Simulation summary

1. monoclinic zirconia, substitutional Cl impurity at the O site complexed with an O-site vacancy (Cl<sub>O</sub>–V<sub>O</sub>), charge 0, spin 1/2, on the O site with 3 Zr at a mean 2.09 Å and the O site with 3 Zr at a mean 2.09 Å, about C1 symmetry, nucleus: Zr with 6 O at 2.03 to 2.32 Å and 1 Cl at 2.47 Å, 4.59 Å from the atom with the most spin: r²SCAN on HSE06 geometries (remark: not checked against measurements) quadrupole interaction constant eQV_zz/h for zirconium-91 -30.8 MHz